DFT results

With HSE06 + SOC, we obtain for electrons in La6WO12 in R-3 (remark: The electrons are so heavy that they may hop rather than move in bands, which the calculation assumes) a thermoelectric power at 600 K and a carrier density of 1e+18 cm⁻³ of -770 μV K⁻¹, a thermoelectric power at 600 K and a carrier density of 1e+19 cm⁻³ of -572 μV K⁻¹, a thermoelectric power at 600 K and a carrier density of 1e+20 cm⁻³ of -373 μV K⁻¹ and a thermoelectric power at 600 K and a carrier density of 1e+21 cm⁻³ of -166 μV K⁻¹. Calculations on TaLa3O7 in P-1 (T = 600 K) with r²SCAN yield a median mean free path of heat-carrying phonons of 12 nm, a median group speed of heat-conducting phonon modes of 2.7 km/s and a median τ of heat-carrying phonons of 4.4 ps. Calculations on W2VAlO8 in P2/c with r²SCAN+U yield an rms vibrational amplitude of aluminum along a single axis at T = 298 K of 0.061 Å, an rms vibrational amplitude of vanadium along a single axis at T = 298 K of 0.056 Å, an rms vibrational amplitude of tungsten along a single axis at T = 298 K of 0.051 Å and an rms vibrational amplitude of oxygen along a single axis at T = 298 K of 0.068 Å. Calculations on BaCrSeO6 in C2 with r²SCAN and HSE06 yield a static dielectric constant κ of 13. With HSE, we obtain for GdNbO4 (gadolinium niobate) in P2/c a high-frequency relative permittivity of 4.38, a refr. index of 2.09, a birefringence Δn of 0.092, a R (below E_g) of 0.125 and an electronic part of the polarisability (α_el) of 9.55 Å³ per formula unit. Calculations on NdS2 in P21/c (at 600 K) with r²SCAN yield a 50% thermal conductivity accumulation frequency of 52 1/cm and a 90% thermal conductivity accumulation frequency of 136 1/cm. With r²SCAN, we obtain for SnCrPdO6 in P42nm a theoretical smallest valence-to-conduction band separation at the same k-point of 0.59 eV and a theoretical SOC-corrected band gap of 0.55 eV. Calculations on MgTa2O6 in P321 (at 300 K) with r²SCAN yield a phonon thermal conductivity along the a axis of 6.2 W/m-K, a LTC along the b-axis of 6.2 W/m-K and a phonon thermal conductivity parallel to c of 9.4 W/m-K. With r²SCAN, we obtain for beta-PbO2 in P42/mnm (at 600 K) a phonon thermal conductivity in the a direction inside one 100 nm grain of 4.4 W/m-K, a κ_L along b in a single 100 nm grain of 4.4 W/m-K and an intragranular κ_lat along the c axis (grain size 100 nm) of 5.2 W/m-K. Calculations on holes in ordered InAs0.5P0.5 in P-4m2 with HSE06 + SOC yield a largest ratio of power factor to scattering time at room temperature with a thermopower of at least 100 μV/K in magnitude of 6.8 ×10¹⁰ W/(m K² s) and a largest ratio of power factor to scattering time at 600 K with a thermopower of at least 100 μV/K in magnitude of 30 ×10¹⁰ W/(m K² s). With r²SCAN, we obtain for WO3 (tungsten trioxide) in P212121 a powder SHG coefficient of 0.25 pm/V, a max. d_SHG (all polarizations parallel) of 0.34 pm/V and a Miller's delta of 0.003 pm/V. With r²SCAN, we obtain for WLiNa3O5 in P-1 a F_vib(50 K) of 64 meV per atom, a F_vib(100 K) of 62 meV per atom, a F_vib(200 K) of 53 meV per atom, a F_vib(298 K) of 37 meV per atom, a F_vib(600 K) of -50 meV per atom and a F_vib(1000 K) of -221 meV per atom.